Relaxed structures from a DFT study of interstitial C near the interface of SiO2 on the polar faces of 4H-SiC (model 3)

They can include metastable forms and reference structures, such as a clean host or a free molecule. Learned potentials proposed many of the starting structures, and made any amorphous part.

A periodic cell (C183H16O124Si238, charge -1, net moment 1 μB), relaxed in HSE06:
561
Lattice="10.6704 11.089 0 -11.524 11.089 0 -0.2774 0.1456 26.3739" pbc="T T T"
C 4.112 4.499 0.626
C 3.275 7.485 0.597
C 3.688 15.586 0.614
C 2.847 18.576 0.592
C -0.969 3.015 0.74
C 5.51 9.647 0.692
C -5.59 9.653 0.684
C -3.488 11.883 0.674
C 7.606 11.881 0.682
C -6.499 12.617 0.712
C 4.601 12.616 0.711
C -1.396 14.104 0.738
C -4.4 14.854 0.686
C 6.704 14.858 0.679
C 0.037 0.057 0.758
C 1.955 2.185 0.76
C 1.151 5.223 0.759
C -1.803 5.97 0.797
C -4.787 6.714 0.767
C 6.31 6.711 0.776
C 0.334 8.174 0.802
C -2.584 8.981 0.818
C 8.513 8.98 0.822
C -8.688 10.414 0.841
C 2.414 10.413 0.846
C -0.387 11.144 0.76
C 1.529 13.272 0.757
C 0.725 16.312 0.754
C -2.231 17.059 0.797
C -0.094 19.263 0.8
Si 3.285 13.842 1.245
Si 0.725 3.5 1.349
Si -2.253 4.246 1.325
Si 2.861 5.744 1.28
Si -6.089 7.947 1.302
Si 5.01 7.942 1.312
Si -6.912 10.887 1.289
Si 4.188 10.886 1.293
Si -1.752 12.355 1.283
Si 9.345 12.355 1.285
Si -4.789 13.116 1.315
Si 6.309 13.12 1.314
Si -7.813 13.843 1.25
Si 0.298 14.589 1.345
Si -2.683 15.333 1.324
Si -5.683 16.072 1.316
Si 5.416 16.074 1.306
Si 2.436 16.834 1.27
Si -0.108 6.458 1.376
Si -3.071 7.207 1.352
Si 2.03 8.66 1.382
Si -0.869 9.447 1.415
Si -3.921 10.187 1.366
Si 7.177 10.185 1.374
Si -0.535 17.546 1.373
Si -3.498 18.295 1.356
Si 1.602 19.749 1.377
Si -1.295 20.537 1.414
Si -9.9 11.635 1.63
Si 1.199 11.635 1.632
C 0.745 3.499 3.239
C -2.245 4.238 3.219
C 2.881 5.732 3.189
C -3.082 7.217 3.235
C -6.09 7.943 3.199
C 5.007 7.942 3.207
C -3.931 10.164 3.24
C 7.166 10.162 3.245
C -6.931 10.888 3.203
C 4.168 10.888 3.205
C -1.795 12.365 3.205
C 9.302 12.365 3.207
C -4.799 13.11 3.204
C 6.3 13.112 3.203
C 3.294 13.85 3.17
C -7.805 13.85 3.175
C 0.318 14.588 3.235
C -2.673 15.326 3.218
C -5.669 16.069 3.204
C 5.43 16.07 3.196
C 2.456 16.82 3.181
C -3.51 18.305 3.239
C -0.1 6.46 3.258
C 2.039 8.666 3.268
C -0.921 9.426 3.29
C -0.527 17.548 3.256
C 1.611 19.755 3.264
C -1.348 20.515 3.29
C -9.911 11.633 3.419
C 1.187 11.632 3.421
Si 2.456 4.002 3.835
Si -3.524 5.475 3.838
Si 4.581 6.216 3.839
Si -4.376 8.433 3.847
Si -5.224 11.386 3.848
Si 5.874 11.387 3.85
Si -3.087 13.598 3.838
Si 8.011 13.599 3.839
Si -6.09 14.344 3.824
Si 5.008 14.345 3.82
Si 2.03 15.091 3.829
Si -3.951 16.564 3.841
Si 4.155 17.306 3.83
Si 0.309 1.794 3.912
Si -0.535 4.737 3.865
Si 1.608 6.945 3.877
Si -1.374 7.697 3.883
Si 6.721 8.432 3.853
Si -7.356 9.169 3.862
Si 3.741 9.169 3.867
Si 0.767 9.885 3.95
Si -2.219 10.653 3.874
Si 8.879 10.653 3.877
Si -8.181 12.137 3.891
Si 2.917 12.137 3.89
Si -0.118 12.882 3.91
Si -0.962 15.825 3.861
Si 1.182 18.033 3.871
Si -1.8 18.785 3.883
Si 0.34 20.975 3.949
C 2.46 4 5.737
C -3.521 5.474 5.732
C 4.584 6.216 5.733
C -4.377 8.427 5.739
C 6.719 8.427 5.745
C -5.224 11.381 5.74
C 5.873 11.382 5.741
C -3.089 13.599 5.735
C 8.009 13.6 5.736
C -6.084 14.343 5.722
C 5.015 14.343 5.718
C 2.034 15.088 5.731
C -3.949 16.563 5.735
C 4.159 17.304 5.725
C 0.319 1.787 5.789
C -0.526 4.739 5.757
C 1.61 6.95 5.768
C -1.378 7.694 5.771
C -7.359 9.172 5.755
C 3.738 9.172 5.76
C 0.76 9.899 5.821
C -2.229 10.646 5.764
C 8.868 10.647 5.766
C -8.196 12.133 5.774
C 2.902 12.133 5.774
C -0.108 12.875 5.787
C -0.954 15.827 5.753
C 1.183 18.038 5.761
C -1.806 18.783 5.77
C 0.333 20.989 5.819
Si -4.802 13.109 6.349
Si 6.296 13.109 6.349
Si 5.438 16.071 6.346
Si 0.756 3.513 6.389
Si -2.234 4.242 6.357
Si 2.886 5.719 6.38
Si -0.096 6.463 6.391
Si -3.09 7.199 6.365
Si -6.083 7.934 6.367
Si 5.013 7.934 6.374
Si 2.041 8.668 6.413
Si -0.955 9.414 6.413
Si -3.942 10.147 6.368
Si 7.156 10.147 6.372
Si -6.926 10.892 6.382
Si 4.172 10.892 6.384
Si -9.914 11.641 6.407
Si 1.184 11.641 6.405
Si -1.813 12.372 6.383
Si 9.285 12.373 6.385
Si -7.784 13.861 6.372
Si 3.314 13.861 6.367
Si 0.33 14.602 6.383
Si -2.662 15.33 6.356
Si -5.661 16.07 6.351
Si 2.46 16.808 6.371
Si -0.523 17.552 6.386
Si -3.518 18.287 6.368
Si 1.614 19.756 6.408
Si -1.382 20.502 6.413
C -2.225 4.245 8.236
C -3.083 7.201 8.246
C -4.806 13.104 8.229
C 6.295 13.103 8.23
C 3.307 13.858 8.246
C -2.654 15.333 8.235
C -5.664 16.07 8.235
C 5.436 16.071 8.229
C -3.512 18.288 8.248
C 0.761 3.511 8.275
C 2.881 5.721 8.268
C -0.089 6.473 8.279
C -6.086 7.93 8.251
C 5.008 7.93 8.26
C 2.036 8.672 8.299
C -0.953 9.417 8.3
C -3.94 10.137 8.253
C 7.156 10.138 8.257
C -6.935 10.889 8.26
C 4.163 10.888 8.263
C -9.92 11.641 8.297
C 1.178 11.64 8.296
C -1.809 12.366 8.255
C 9.289 12.367 8.257
C -7.793 13.859 8.251
C 0.334 14.599 8.27
C 2.456 16.808 8.257
C -0.518 17.56 8.273
C 1.608 19.759 8.292
C -1.38 20.505 8.299
Si -3.941 3.749 8.83
Si -4.37 14.838 8.832
Si 2.039 2.28 8.924
Si -0.95 2.999 8.877
Si 4.15 4.484 8.892
Si 1.18 5.235 8.917
Si -1.798 5.977 8.878
Si -4.788 6.709 8.86
Si 6.307 6.708 8.867
Si 3.305 7.434 8.925
Si 0.329 8.194 8.945
Si -2.654 8.912 8.918
Si -5.653 9.653 8.879
Si 5.445 9.653 8.884
Si -8.64 10.398 8.912
Si 2.458 10.399 8.916
Si -0.536 11.144 8.928
Si 10.561 11.143 8.93
Si -3.517 11.867 8.858
Si 7.584 11.868 8.863
Si -6.524 12.623 8.871
Si 4.577 12.622 8.869
Si 1.614 13.369 8.916
Si -1.378 14.089 8.87
Si 3.726 15.574 8.881
Si 0.754 16.325 8.907
Si -2.225 17.064 8.876
Si 2.882 18.521 8.912
Si -0.098 19.28 8.94
Si -3.082 20 8.918
C -3.936 3.75 10.688
C -4.778 6.71 10.733
C -3.524 11.855 10.726
C 7.58 11.854 10.733
C 4.567 12.62 10.749
C -1.378 14.078 10.745
C -4.366 14.84 10.691
C -5.209 17.798 10.741
C -0.948 2.988 10.753
C 4.139 4.484 10.783
C 1.174 5.237 10.814
C -1.779 5.982 10.759
C 3.296 7.429 10.832
C -2.643 8.902 10.828
C -5.656 9.645 10.758
C 5.442 9.645 10.766
C -8.644 10.4 10.798
C 2.454 10.404 10.807
C 10.552 11.149 10.835
C -0.543 11.153 10.835
C -6.537 12.622 10.751
C -9.483 13.374 10.829
C 1.618 13.376 10.82
C 3.718 15.573 10.77
C 0.748 16.327 10.802
C -2.208 17.068 10.757
C 2.875 18.512 10.812
C -3.072 19.987 10.825
C 0.335 8.211 10.861
C -0.093 19.293 10.853
Si -2.218 4.244 11.3
Si -5.223 4.982 11.292
Si -4.808 13.107 11.274
Si 6.296 13.107 11.274
Si -2.647 15.332 11.3
Si -5.656 16.069 11.302
Si 0.736 3.512 11.424
Si -3.075 7.155 11.43
Si -6.074 7.913 11.376
Si 5.021 7.914 11.388
Si -3.946 10.135 11.38
Si 7.155 10.134 11.382
Si -6.93 10.887 11.382
Si 4.171 10.888 11.386
Si -9.922 11.641 11.434
Si 1.178 11.647 11.432
Si -1.862 12.38 11.42
Si 9.244 12.38 11.436
Si 0.309 14.603 11.403
Si -3.504 18.242 11.43
Si 2.867 5.698 11.484
Si -0.087 6.479 11.458
Si -9.044 8.686 11.471
Si 2.048 8.696 11.491
Si -0.951 9.438 11.511
Si -7.771 13.865 11.481
Si 3.334 13.866 11.462
Si 2.445 16.786 11.464
Si -0.515 17.563 11.455
Si -1.379 20.521 11.506
C -2.193 4.257 13.117
C -5.241 4.987 13.103
C -4.816 13.086 13.079
C 6.291 13.085 13.08
C -2.622 15.343 13.118
C -5.676 16.075 13.114
C -6.068 7.876 13.243
C 0.7 3.521 13.304
C 5.027 7.879 13.258
C -3.96 10.11 13.25
C 7.143 10.108 13.254
C -6.91 10.88 13.256
C 4.191 10.884 13.267
C -9.923 11.665 13.304
C 1.178 11.683 13.311
C -1.919 12.394 13.341
C 0.278 14.61 13.279
C 2.858 5.678 13.439
C -0.062 6.499 13.367
C -3.071 7.108 13.352
C -9.008 8.703 13.383
C 2.081 8.728 13.424
C 9.193 12.396 13.368
C 3.369 13.872 13.436
C 2.438 16.76 13.416
C -0.49 17.574 13.371
C -3.5 18.191 13.351
C -0.946 9.469 13.469
C -7.742 13.871 13.464
C -1.374 20.543 13.456
Si -2.813 2.659 13.848
Si 6.741 8.35 13.832
Si -4.361 8.352 13.831
Si -5.208 11.421 13.759
Si 5.9 11.422 13.762
Si -0.192 12.889 13.827
Si -3.25 13.746 13.843
Si 4.205 17.226 13.846
Si 0.258 1.791 13.871
Si -0.593 4.776 13.881
Si -3.562 5.266 13.863
Si 4.627 6.137 13.862
Si -7.243 9.156 13.937
Si -8.178 12.101 13.915
Si 2.934 12.116 13.906
Si -5.885 14.387 13.881
Si 5.224 14.392 13.871
Si -1.018 15.851 13.879
Si -3.994 16.35 13.865
Si 1.646 7.002 14.032
Si -1.385 7.69 14.002
Si 3.858 9.162 13.956
Si -10.28 9.963 14.029
Si -2.328 10.668 13.991
Si 8.782 10.662 13.995
Si 1.96 15.003 14.025
Si 1.227 18.082 14.02
Si -1.811 18.771 13.999
Si 2.368 3.917 14.082
Si 0.806 10 14.059
C -3.937 3.734 15.083
C -4.366 14.818 15.086
O 6.021 11.644 15.374
O -5.082 11.652 15.371
O -0.34 12.958 15.437
O 0.186 1.827 15.479
O -0.95 4.934 15.49
O 4.853 5.931 15.471
H -1.402 7.674 15.483
O 6.712 8.249 15.455
O -4.396 8.258 15.452
O -8.136 11.885 15.518
O 2.994 11.939 15.527
O -1.334 15.918 15.506
O 4.426 17.018 15.453
H -1.831 18.744 15.48
O -6.866 9.131 15.56
O 4.237 9.139 15.585
O -2.651 10.697 15.622
O 8.452 10.679 15.626
O 1.356 18.277 15.649
O 1.998 3.685 15.702
O 1.754 7.213 15.668
O -10.031 10.096 15.651
O 1.015 10.256 15.703
O 1.618 14.723 15.653
H -3.937 3.731 16.167
H -4.362 14.81 16.171
Si -4.003 11.111 16.444
Si 7.107 11.106 16.444
Si -5.556 8.747 16.477
Si 5.559 8.737 16.48
Si 0.578 13.744 16.501
Si 0.983 2.668 16.63
Si -9.101 11.106 16.585
Si 1.969 11.27 16.583
Si -0.648 4.964 17.078
Si 4.704 6.039 17.069
Si -1.015 15.978 17.092
Si 4.28 17.135 17.05
Si 1.848 6.771 17.224
Si 1.435 17.861 17.217
O -4.802 9.949 17.257
O 6.302 9.946 17.262
O 1.272 12.548 17.318
O 7.456 12.302 17.45
O -0.164 3.485 17.46
O 0.577 5.885 17.497
O 3.168 5.902 17.482
O -5.875 7.523 17.477
O 5.226 7.523 17.49
O -3.646 12.294 17.462
O -0.434 14.519 17.491
O 0.173 16.951 17.458
O 2.749 16.972 17.467
C -9.89 12.393 17.588
O -8.263 10.422 17.783
O 2.723 10.557 17.805
O -6.041 15.934 17.8
O 5.076 15.941 17.769
O -1.811 5.632 17.998
O -2.185 16.587 18.032
O 1.818 7.872 18.411
O 1.38 18.937 18.402
O -9.699 12.194 18.877
Si 7.178 12.779 18.946
Si -3.927 12.762 18.964
O -4.469 14.284 19.005
O 6.627 14.296 19.008
Si -5.795 15.189 19.215
Si 5.319 15.232 19.198
Si -1.508 6.367 19.436
O -0.583 7.717 19.441
Si 2.603 10.568 19.419
Si -8.657 10.746 19.383
Si -1.885 17.379 19.448
O -0.991 18.732 19.43
Si 0.927 8.252 19.721
O -5.002 11.816 19.717
O 6.097 11.807 19.678
O -7.043 14.279 19.683
O 4.071 14.306 19.655
Si 0.505 19.351 19.715
O -10.007 9.857 19.829
O 1.188 9.86 19.843
O -2.511 12.656 19.752
O 8.573 12.684 19.757
O -7.451 9.566 19.891
O 3.856 9.656 19.908
O -2.945 6.816 19.996
O 2.665 12.065 20.049
O -3.342 17.812 19.98
O -0.746 5.246 20.342
O -5.093 5.298 20.289
O -5.519 16.337 20.318
O -1.146 16.271 20.391
O 5.883 7.898 20.496
O -5.267 7.963 20.518
O -8.053 11.866 20.475
Si -4.358 6.663 20.763
Si 3.438 13.303 20.767
Si -4.738 17.673 20.759
Si -7.533 13.308 20.912
Si -6.45 9.012 20.985
Si 4.796 8.97 21.028
O 1.385 7.648 21.166
O 0.933 18.724 21.169
Si -5.23 11.743 21.336
Si 5.867 11.723 21.29
Si -2.41 12.7 21.358
Si 8.652 12.78 21.359
O -5.673 10.249 21.737
O 5.608 10.19 21.737
O 4.61 12.653 21.679
O -1.625 3.183 21.777
Si -0.742 4.525 21.784
O -6.22 12.934 21.805
O -8.531 14.171 21.849
O -2.064 14.201 21.794
O 2.504 14.157 21.761
Si -1.183 15.543 21.826
O 3.828 8.18 22.042
O -1.31 11.705 21.997
O 9.698 11.744 22.006
O -3.803 12.164 21.987
O 7.194 12.36 21.961
O 2.839 5.736 22.103
O -7.283 8.139 22.074
O 2.355 16.803 22.107
O -3.994 6.43 22.336
Si 2.498 7.307 22.293
O -4.401 17.513 22.339
Si 2.04 18.39 22.293
O 0.718 4.217 22.375
O 0.265 15.23 22.441
Si 2.311 4.299 22.632
Si 1.863 15.36 22.625
O -1.483 5.53 22.789
O -1.935 16.532 22.837
O -2.311 9.618 23.274
O 8.762 9.644 23.278
Si -2.874 6.004 23.404
Si -1.568 11.046 23.443
Si 9.508 11.07 23.45
Si -3.301 17.088 23.428
O 2.053 7.607 23.862
O 1.596 18.686 23.873
O -0.108 11.022 24.137
O -11.221 11.052 24.127
O 2.65 4.257 24.237
O 2.265 15.288 24.213
O -2.448 7.265 24.303
O -2.828 18.369 24.277
Si -3.019 8.74 24.431
Si -3.436 19.827 24.433
O -3.392 4.932 24.471
O -4.624 8.658 24.539
O -2.478 11.894 24.47
O 8.602 11.918 24.477
O -3.893 16.089 24.522
O 6.483 8.626 24.553
O 4.823 15.182 24.63
O -7.124 9.112 24.708
O 3.989 9.101 24.705
O -5.142 11.137 24.692
O 5.966 11.105 24.689
O 6.724 13.524 24.679
O -4.307 13.553 24.67
O -6.306 15.13 24.651
O 4.108 6.396 24.787
O 3.659 17.488 24.778
Si -7.92 7.731 25.048
Si 3.895 4.817 25.13
Si 3.194 7.723 25.059
Si 3.476 15.908 25.115
Si -5.706 9.696 25.199
Si 5.406 9.673 25.213
Si -3.912 12.095 25.189
Si 7.171 12.086 25.202
Si -4.802 14.965 25.207
Si 6.314 14.968 25.197
Si -10.7 11.492 25.577
Si 0.401 11.482 25.582
O 1.366 1.972 25.735
O 0.94 13.053 25.734
O -2.524 9.404 25.812
O 8.571 9.406 25.815
O -9.355 10.56 25.809
O 1.751 10.555 25.814
H -1.209 3.182 26.017
H 0.825 5.359 26.035
H -5.046 6.861 26.046
H -6.772 12.747 25.988
H 4.33 12.743 25.987
H -1.638 14.27 26.015
H 0.394 16.45 26.03
H -2.051 6.136 26.081
H 6.053 6.854 26.056
H 0.056 8.331 26.08
H -2.48 17.227 26.082
H -0.373 19.42 26.077
